Simulation summary

gas-phase ligand exchange Ir(C2H4)2Cp + Al(CH3)3 → Ir(C2H4)2(CH3) + Al(CH3)2Cp
functional: ωB97X-D3(BJ)
first reactant's reacting Ir–C bond length: 2.19 angstrom
Ir–C Mayer bond order in the first reactant (reacting bond): 1.98
q_Hirshfeld(Ir) in the first reactant: 0.20 e
r(Al-C) for the reacting bond of reactant 2: 1.96 angstrom
Al-C Mayer BO (reacting bond, reactant 2): 1.05
Al Hirshfeld charge (reactant 2): 0.59 e

gas-phase protolysis Ir(C2H4)2Cp + N2H4 → Ir(NH2NH)(C2H4)2 + CpH
functional: ωB97X-D3(BJ)
first reactant's reacting Ir–C bond length: 2.19 angstrom
Ir–C Mayer bond order in the first reactant (reacting bond): 1.98
q_Hirshfeld(Ir) in the first reactant: 0.20 e
r(H-N) for the reacting bond of reactant 2: 1.02 angstrom
H-N Mayer BO (reacting bond, reactant 2): 0.99

intermediate of the gas-phase silylation IrCp(CO)2 + SiH4 → Ir(SiH3)(CO)2 + CpH, S = 0, its only reacting bonds being the original Ir–C and the newly formed Ir–Si
functional: ωB97X-D3(BJ)
scissile Ir–C bond distance: 2.21 angstrom
MBO of the Ir–C bond that breaks in the reaction: 1.12
scissile H–Si bond distance: 2.54 angstrom
MBO of the H–Si bond that breaks in the reaction: 0.08
r_Ir–Si (bond formed during the reaction): 2.34 angstrom
Mayer bond index of the Ir-Si bond that the reaction creates: 0.94

post-reaction complex of the gas-phase protolysis Ir(CH2CHCH2)(CO)3 + HI → IrI(CO)3 + CH3CHCH2, 2S+1 = 1
functional: ωB97X-D3(BJ)
scissile Ir–C bond distance: 2.16 angstrom
MBO of the Ir–C bond that breaks in the reaction: 1.29
scissile H–I bond distance: 3.41 angstrom
MBO of the H–I bond that breaks in the reaction: 0.00
r_Ir–I (bond formed during the reaction): 2.70 angstrom
Mayer bond index of the Ir-I bond that the reaction creates: 0.60

gaseous Ir(CO)⁺, triplet, cation of: carbonyliridium
functional: ωB97X-D3(BJ)
Ir–C separation: 1.867 angstrom

transition state of the gas-phase protolysis Ir(MeCp)(cod) + HCOOH → Ir(HCOO)(cod) + MeCpH, singlet path; MeCpH: 1-methylcyclopentadiene, cod: 1,5-cyclooctadiene
functional: ωB97X-D3(BJ)
r(Ir–C) for the bond being broken: 2.29 angstrom
MBO(Ir–C) for the breaking bond: 0.80
r(H–O) for the bond being broken: 1.23 angstrom
MBO(H–O) for the breaking bond: 0.45
r_Ir–O (forming bond): 2.13 angstrom
Mayer bond order (MBO) of the Ir–O bond being formed: 0.33

transition state of the gas-phase protolysis Ir(EtCp)(chd) + CH3OH → Ir(CH3O)(chd) + EtCpH, singlet path; EtCpH: 1-ethylcyclopentadiene, chd: 1,3-cyclohexadiene
functional: ωB97X-D3(BJ)
r(Ir–C) for the bond being broken: 2.31 angstrom
MBO(Ir–C) for the breaking bond: 0.93
r(H–O) for the bond being broken: 1.21 angstrom
MBO(H–O) for the breaking bond: 0.43
r_Ir–O (forming bond): 2.04 angstrom
Mayer bond order (MBO) of the Ir–O bond being formed: 0.47

reactant complex of the gas-phase protolysis Ir(EtCp)(cod) + CH3OH → Ir(CH3O)(cod) + EtCpH, singlet; EtCpH: 1-ethylcyclopentadiene, cod: 1,5-cyclooctadiene
functional: ωB97X-D3(BJ)
scissile Ir–C bond distance: 2.19 angstrom
MBO of the Ir–C bond that breaks in the reaction: 1.98
scissile H–O bond distance: 0.97 angstrom
MBO of the H–O bond that breaks in the reaction: 0.90
r_Ir–O (bond formed during the reaction): 3.61 angstrom
Mayer bond index of the Ir-O bond that the reaction creates: 0.03

gas-phase ligand exchange Ir(EtCp)(chd) + AlH3 → IrH(chd) + AlH2(EtCp), chd: 1,3-cyclohexadiene
functional: ωB97X-D3(BJ)
first reactant's reacting Ir–C bond length: 2.19 angstrom
Ir–C Mayer bond order in the first reactant (reacting bond): 2.12
q_Hirshfeld(Ir) in the first reactant: 0.15 e
r(Al-H) for the reacting bond of reactant 2: 1.59 angstrom
Al-H Mayer BO (reacting bond, reactant 2): 0.95
Al Hirshfeld charge (reactant 2): 0.49 e

transition state of the gas-phase ligand exchange Ir(C2H4)2Cp + AlH3 → IrH(C2H4)2 + AlH2Cp, singlet channel, step 1 out of 2
functional: ωB97X-D3(BJ)
scissile Ir–C bond distance: 2.15 angstrom
MBO of the Ir–C bond that breaks in the reaction: 1.65
scissile Al–H bond distance: 1.60 angstrom
MBO of the Al–H bond that breaks in the reaction: 0.83
r_Ir–H (bond formed during the reaction): 2.37 angstrom
Mayer bond index of the Ir-H bond that the reaction creates: 0.10

gas-phase protolysis IrCp(CO)2 + HCl → IrCl(CO)2 + CpH
functional: ωB97X-D3(BJ)
first reactant's reacting Ir–C bond length: 2.24 angstrom
Ir–C Mayer bond order in the first reactant (reacting bond): 1.81
q_Hirshfeld(Ir) in the first reactant: 0.04 e
r(H-Cl) for the reacting bond of reactant 2: 1.28 angstrom
H-Cl Mayer BO (reacting bond, reactant 2): 0.99

precursor complex in the gas-phase ligand metathesis of Ir(CH2CHCH2)(CO)3 with Al(CH3)3 giving Ir(CH3)(CO)3 and Al(CH2CHCH2)(CH3)2, 2S+1 = 1
functional: ωB97X-D3(BJ)
scissile Ir–C bond distance: 2.16 angstrom
MBO of the Ir–C bond that breaks in the reaction: 1.81
scissile Al–C bond distance: 1.98 angstrom
MBO of the Al–C bond that breaks in the reaction: 1.08
r_Ir–C (bond formed during the reaction): 3.82 angstrom
Mayer bond index of the Ir-C bond that the reaction creates: 0.00

gas-phase protolysis Ir(EtCp)(cod) + N2H4 → Ir(NH2NH)(cod) + EtCpH, EtCpH: 1-ethylcyclopentadiene, cod: 1,5-cyclooctadiene
functional: ωB97X-D3(BJ)
first reactant's reacting Ir–C bond length: 2.21 angstrom
Ir–C Mayer bond order in the first reactant (reacting bond): 1.95
q_Hirshfeld(Ir) in the first reactant: 0.19 e
r(H-N) for the reacting bond of reactant 2: 1.02 angstrom
H-N Mayer BO (reacting bond, reactant 2): 0.99

gaseous IrMeCl⁺, triplet, cation of: chloro(methyl)iridium
functional: ωB97X-D3(BJ)
Ir–C separation: 1.975 angstrom
Ir–Cl separation: 2.123 angstrom
C–Ir–Cl angle: 104 °

gaseous IrMe⁻, doublet, anion of: methyliridium
functional: ωB97X-D3(BJ)
Ir–C separation: 1.991 angstrom

an intermediate of the gas-phase silylation Ir(C2H4)2Cp + SiH4 → Ir(C2H4)2(SiH3) + CpH, singlet, whose only reacting bonds are the old Ir-C and the new Ir-Si
functional: ωB97X-D3(BJ)
scissile Ir–C bond distance: 2.20 angstrom
MBO of the Ir–C bond that breaks in the reaction: 1.20
scissile H–Si bond distance: 2.35 angstrom
MBO of the H–Si bond that breaks in the reaction: 0.13
r_Ir–Si (bond formed during the reaction): 2.33 angstrom
Mayer bond index of the Ir-Si bond that the reaction creates: 0.97

gas-phase protolysis Ir(EtCp)(chd) + N2H4 → Ir(NH2NH)(chd) + EtCpH, EtCpH: 1-ethylcyclopentadiene, chd: 1,3-cyclohexadiene
functional: ωB97X-D3(BJ)
first reactant's reacting Ir–C bond length: 2.19 angstrom
Ir–C Mayer bond order in the first reactant (reacting bond): 2.12
q_Hirshfeld(Ir) in the first reactant: 0.15 e
r(H-N) for the reacting bond of reactant 2: 1.02 angstrom
H-N Mayer BO (reacting bond, reactant 2): 0.99

the gas-phase protolysis IrCp(CO)2 + N2H4 → Ir(NH2NH)(CO)2 + CpH
functional: ωB97X-D3(BJ)
first reactant's reacting Ir–C bond length: 2.24 angstrom
Ir–C Mayer bond order in the first reactant (reacting bond): 1.81
q_Hirshfeld(Ir) in the first reactant: 0.04 e
r(H-N) for the reacting bond of reactant 2: 1.02 angstrom
H-N Mayer BO (reacting bond, reactant 2): 0.99

gaseous Ir(CO)4⁺, singlet, cation of: tetracarbonyliridium
functional: ωB97X-D3(BJ)
centre-to-ligand Ir–C distance: 1.972 angstrom
smallest C–Ir–C bond angle: 90 °
maximum C-Ir-C angle: 180 °

gas-phase protolysis Ir(EtCp)(chd) + HCOOH → Ir(HCOO)(chd) + EtCpH, EtCpH: 1-ethylcyclopentadiene, chd: 1,3-cyclohexadiene
functional: ωB97X-D3(BJ)
first reactant's reacting Ir–C bond length: 2.19 angstrom
Ir–C Mayer bond order in the first reactant (reacting bond): 2.12
q_Hirshfeld(Ir) in the first reactant: 0.15 e
r(H-O) for the reacting bond of reactant 2: 0.97 angstrom
H-O Mayer BO (reacting bond, reactant 2): 0.95

gas-phase ligand exchange Ir(C2H4)2Cp + AlCl3 → Ir(C2H4)2Cl + AlCpCl2
functional: ωB97X-D3(BJ)
first reactant's reacting Ir–C bond length: 2.19 angstrom
Ir–C Mayer bond order in the first reactant (reacting bond): 1.98
q_Hirshfeld(Ir) in the first reactant: 0.20 e
r(Al-Cl) for the reacting bond of reactant 2: 2.07 angstrom
Al-Cl Mayer BO (reacting bond, reactant 2): 1.27
Al Hirshfeld charge (reactant 2): 0.54 e

transition state of the gas-phase ligand exchange Ir(EtCp)(chd) + Al(CH3)3 → Ir(CH3)(chd) + Al(EtCp)(CH3)2, singlet path, step 1 of 2; chd: 1,3-cyclohexadiene
functional: ωB97X-D3(BJ)
scissile Ir–C bond distance: 2.18 angstrom
MBO of the Ir–C bond that breaks in the reaction: 1.36
scissile Al–C bond distance: 2.00 angstrom
MBO of the Al–C bond that breaks in the reaction: 0.94
r_Ir–C (bond formed during the reaction): 2.77 angstrom
Mayer bond index of the Ir-C bond that the reaction creates: 0.16

Ir(CH2CHCH2)(CO)3 + SiH4 → Ir(SiH3)(CO)3 + CH3CHCH2 (silylation, gas phase)
functional: ωB97X-D3(BJ)
first reactant's reacting Ir–C bond length: 2.13 angstrom
Ir–C Mayer bond order in the first reactant (reacting bond): 1.79
q_Hirshfeld(Ir) in the first reactant: 0.07 e
r(H-Si) for the reacting bond of reactant 2: 1.48 angstrom
H-Si Mayer BO (reacting bond, reactant 2): 0.96

intermediate of the gas-phase ligand exchange IrCp(CO)2 + AlCl3 → IrCl(CO)2 + AlCpCl2, singlet, with both the reactant and the product bonds
functional: ωB97X-D3(BJ)
scissile Ir–C bond distance: 2.38 angstrom
MBO of the Ir–C bond that breaks in the reaction: 0.72
scissile Al–Cl bond distance: 2.23 angstrom
MBO of the Al–Cl bond that breaks in the reaction: 0.77
r_Ir–Cl (bond formed during the reaction): 2.41 angstrom
Mayer bond index of the Ir-Cl bond that the reaction creates: 0.43

transition state of the gas-phase protolysis IrCp(CO)2 + HCOOH → Ir(HCOO)(CO)2 + CpH, reaction path with spin multiplicity 1
functional: ωB97X-D3(BJ)
r(Ir–C) for the bond being broken: 2.37 angstrom
MBO(Ir–C) for the breaking bond: 0.81
r(H–O) for the bond being broken: 1.23 angstrom
MBO(H–O) for the breaking bond: 0.45
r_Ir–O (forming bond): 2.11 angstrom
Mayer bond order (MBO) of the Ir–O bond being formed: 0.38

vapor-phase ligand metathesis of Ir(CH2CHCH2)(CO)3 with Al(CH3)3 giving Ir(CH3)(CO)3 and Al(CH2CHCH2)(CH3)2
functional: ωB97X-D3(BJ)
r(Ir–C) for the bond formed in the first product: 2.14 angstrom
MBO of the newly formed Ir–C bond in product 1: 0.82
net atomic charge of Ir in the first product by Hirshfeld partitioning: -0.03 e
Al-C distance (new bond, second product): 2.00 angstrom
Mayer bond index for the Al-C bond formed in the second product: 1.48
net charge on Al in the second product from Hirshfeld population analysis: 0.49 e

the product complex of the gas-phase ligand exchange Ir(CH2CHCH2)(CO)3 + SiH2Cl2 → IrCl(CO)3 + SiH2ClCH2CHCH2, singlet
functional: ωB97X-D3(BJ)
scissile Ir–C bond distance: 2.14 angstrom
MBO of the Ir–C bond that breaks in the reaction: 1.28
scissile Si–Cl bond distance: 3.79 angstrom
MBO of the Si–Cl bond that breaks in the reaction: 0.00
r_Ir–Cl (bond formed during the reaction): 2.38 angstrom
Mayer bond index of the Ir-Cl bond that the reaction creates: 0.71

product complex of the gas-phase protolysis Ir(MeCp)(chd) + CH3OH → Ir(CH3O)(chd) + MeCpH, singlet; MeCpH: 1-methylcyclopentadiene, chd: 1,3-cyclohexadiene
functional: ωB97X-D3(BJ)
scissile Ir–C bond distance: 2.20 angstrom
MBO of the Ir–C bond that breaks in the reaction: 1.12
scissile H–O bond distance: 4.60 angstrom
MBO of the H–O bond that breaks in the reaction: 0.00
r_Ir–O (bond formed during the reaction): 1.94 angstrom
Mayer bond index of the Ir-O bond that the reaction creates: 0.79

the transition state of the gas-phase ligand exchange Ir(MeCp)(cod) + AlH3 → IrH(cod) + AlH2(MeCp), singlet path, step 1 of 2; cod: 1,5-cyclooctadiene
functional: ωB97X-D3(BJ)
scissile Ir–C bond distance: 2.16 angstrom
MBO of the Ir–C bond that breaks in the reaction: 1.60
scissile Al–H bond distance: 1.60 angstrom
MBO of the Al–H bond that breaks in the reaction: 0.80
r_Ir–H (bond formed during the reaction): 2.33 angstrom
Mayer bond index of the Ir-H bond that the reaction creates: 0.14

product complex of the gas-phase protolysis Ir(EtCp)(cod) + HI → Ir(cod)I + EtCpH, singlet; EtCpH: 1-ethylcyclopentadiene, cod: 1,5-cyclooctadiene
functional: ωB97X-D3(BJ)
scissile Ir–C bond distance: 2.14 angstrom
MBO of the Ir–C bond that breaks in the reaction: 2.17
scissile H–I bond distance: 2.79 angstrom
MBO of the H–I bond that breaks in the reaction: 0.00
r_Ir–I (bond formed during the reaction): 2.70 angstrom
Mayer bond index of the Ir-I bond that the reaction creates: 0.75

gaseous IrCp2⁺, singlet, cation of: bis(cyclopentadienyl)iridium
functional: ωB97X-D3(BJ)
centre-to-ligand Ir–C distance: 2.178 angstrom
∠Cp–Ir–Cp: 180 °

vapor-phase ligand metathesis of Ir(CH2CHCH2)(CO)3 with SiH2Cl2 giving IrCl(CO)3 and SiH2ClCH2CHCH2
functional: ωB97X-D3(BJ)
first reactant's reacting Ir–C bond length: 2.13 angstrom
Ir–C Mayer bond order in the first reactant (reacting bond): 1.79
q_Hirshfeld(Ir) in the first reactant: 0.07 e
r(Si-Cl) for the reacting bond of reactant 2: 2.04 angstrom
Si-Cl Mayer BO (reacting bond, reactant 2): 1.18
Si Hirshfeld charge (reactant 2): 0.35 e